Crystal & Case & Method & Remark & Quadrupole coupling constant C_Q of ¹¹⁵In [MHz] & Quadrupolar asymmetry parameter η$_{Q}$ \\
\hline
amorphous InGaZnO$_{4}$ quenched at 270 K/ps & In atom (bonded to 5 O; to 6 O without the defect; 3.76 Å from the defect) at an O vacancy holding one H (charge +1; as H on metal; the missing O was bonded to 1 In, 1 Ga and 2 Zn; nearest metals Zn at 1.6 Å, In at 2.2 Å, Zn at 2.6 Å, Ga at 3.1 Å and In at 3.4 Å) & r²SCAN & such values missed their lab check, which had only other elements; a learned potential made the glass; includes a lasting rearrangement of the glass & 190 & 0.54 \\